Calculated properties

Calculations on N2H4* → 2 NH2* on Cl-precovered Mo(110) (5.3 Cl/nm²) (slab cell with a surface area of 1.12 nm²) with harmonic transition-state theory on optB88-vdW//rev-vdW-DF2 (remark: the same calculation in rev-vdW-DF2 missed its lab check on clean surfaces' barriers; the layer rearranges into a higher form than its reference, and a lower one may exist; any barrier to entering the layer is left out) yield a log10 of the reactive uptake coefficient at 300 °C, excluding site blocking by the layer of 0.0.
Calculations on the reaction Al* + 3 F* + CH3COOH(g) → AlF2(CH3COO)(g) + HF(g) at the added Al atom (originally bonded to 5 F) on α-AlF3(01-12) with one extra AlF3 formula unit (1.92 nm² slab cell) with rev-vdW-DF2//r2SCAN+rVV10 (remark: r2SCAN+rVV10 missed its lab check on which materials etch) yield an energy of the overall reaction per atom removed of 2.44 eV.